a regular Si-Si bond with added H near the interface of SiO2 on relaxed Si0.25Ge0.75(001), 0.7 Å into the Si0.25Ge0.75 from interface 2 by DFT-r2SCAN (remark: one site in one model; the passivant doesn't stay bonded at the defect; the defect moves or rebonds away from this site; its rebonding leaves an atom further out short of a bond; not checked against measurements) → energy of reaction for passivation, with the atomic chemical potential fixed by H2 molecules and E_F at the centre of the Si0.25Ge0.75 band gap (negative if energy is released) 0.92 eV
a Si vacancy with added H near the interface of SiO2 on the polar faces of 4H-SiC, 0.7 Å into the 4H-SiC from interface 1, the Si face, (0001), of 4H-SiC against SiO2 by HISS (remark: one site in one model; the defect moves or rebonds away from this site; includes a wider rearrangement of the stack; not checked against measurements) → passivation energy (negative if exothermic) relative to molecular H2, for E_F at the 4H-SiC mid-gap -0.66 eV
H-decorated N_Si near the (001) Si–HfO2 interface, at a depth of 8.2 Å in Si, measured from interface 2 between its lower (001) face and HfO2 by HISS (remark: one site in one model; the passivant doesn't stay bonded at the defect; not checked against measurements) → passivation energy relative to H2 molecules (negative if exothermic) with the Fermi level at Si midgap -0.70 eV
C substituting for O, with H added, near the a-Al2O3/a-InGaZn4O7 interface, 0.3 Å deep in a-Al2O3, measured from interface 1 by DFT-HSE06 (remark: one site in one model; includes a wider rearrangement of the stack; its depth differs with its charge; the passivant doesn't stay bonded at the defect; a nearby site is lower; a lower state of another sort isn't counted; an unsure charge correction; not checked against measurements) → defect passivation energy, H2 molecule reference, mid-gap Fermi level of amorphous InGaZn4O7 (negative = energy released) -1.34 eV
Si vacancy holding 4 added H near the interface of SiO2 on Si0.75Ge0.25(110) with the in-plane lattice of Si, 2.9 Å from interface 1 on the Si0.75Ge0.25 side by HISS (remark: one site in one model; includes a wider rearrangement of the stack; its rebonding leaves an atom further out short of a bond; not checked against measurements) → energy of reaction for passivation, with the atomic chemical potential fixed by H2 molecules and E_F at the centre of the Si0.75Ge0.25 band gap (negative if energy is released) -2.10 eV
C substituting for O, with H added, near the a-HfO2/a-In2O3 interface, 2.3 Å deep in a-In2O3, measured from interface 1 by DFT-r2SCAN (remark: one site in one model; includes a wider rearrangement of the stack; an unsure charge correction; the passivant doesn't stay bonded at the defect; its depth differs with its charge; not checked against measurements) → defect passivation energy, H2 molecule reference, mid-gap Fermi level of amorphous In2O3 (negative = energy released) -1.17 eV
an O vacancy with added H near the interface of SiO2 on relaxed Si0.5Ge0.5(001), 0.0 Å into the amorphous SiO2 from interface 1 by HISS (remark: one site in one model; not checked against measurements) → energy of reaction for passivation, with the atomic chemical potential fixed by H2 molecules and E_F at the centre of the Si0.5Ge0.5 band gap (negative if energy is released) 1.10 eV
Fe substituting for Ga, with H added, near the a-SiO2/a-InGaZnO4 interface, 2.6 Å deep in a-InGaZnO4, measured from interface 1 by HISS (remark: one site in one model; not checked against measurements) → defect passivation energy, H2 molecule reference, mid-gap Fermi level of amorphous InGaZnO4 (negative = energy released) -2.07 eV
W substituting for Ga, with H added, near the a-HfO2/a-InGaZnO4 interface, 1.4 Å deep in a-InGaZnO4, measured from interface 1 by HISS (remark: one site in one model; includes a wider rearrangement of the stack; an unsure charge correction; not checked against measurements) → defect passivation energy, H2 molecule reference, mid-gap Fermi level of amorphous InGaZnO4 (negative = energy released) -2.14 eV
O vacancy with added 2 H near the interface of SiO2 on Si(001) (model 3), 0.4 Å deep in a-SiO2, measured from interface 1 by DFT-HSE06 (remark: one site in one model; not checked against measurements) → passivation energy relative to H2 molecules (negative if exothermic) with the Fermi level at Si midgap -0.42 eV
C substituting for O, with H added, near the a-HfO2/a-In3GaZn2O8 interface, 2.5 Å deep in a-In3GaZn2O8, measured from interface 1 by HISS (remark: one site in one model; includes a wider rearrangement of the stack; its depth differs with its charge; the passivant doesn't stay bonded at the defect; not checked against measurements) → defect passivation energy, H2 molecule reference, mid-gap Fermi level of amorphous In3GaZn2O8 (negative = energy released) -0.40 eV
•As≡Ga3 dangling bond with an added H, near the interface of HfO2 on GaAs(110), 1.1 Å inside GaAs from its lower (110) interface with HfO2 (interface 2) by DFT-r2SCAN (remark: one site in one model; a lower structure may be missing; not checked against measurements) → energy of reaction for passivation, with the atomic chemical potential fixed by H2 molecules and E_F at the centre of the GaAs band gap (negative if energy is released) -0.16 eV
O dangling bond (backed by one Ge) with added H near the interface of GeO2 on Ge(110), 1.6 Å deep in a-GeO2, measured from interface 1 by HISS (remark: one site in one model; the defect moves or rebonds away from this site; its rebonding leaves an atom further out short of a bond; a lower structure may be missing; not checked against measurements) → passivation energy relative to H2 molecules (negative if exothermic) with the Fermi level at Ge midgap -1.59 eV
near-interfacial V_O defect with one H atom added, a-HfO2 on a-Al2O3, 5.5 Å deep in a-HfO2, measured from interface 1 by HISS (remark: one site in one model; a lower structure may be missing; the passivant doesn't stay bonded at the defect; includes a wider rearrangement of the stack; an unsure charge correction; not checked against measurements) → defect passivation energy, H2 molecule reference, mid-gap Fermi level of amorphous HfO2 (negative = energy released) -0.64 eV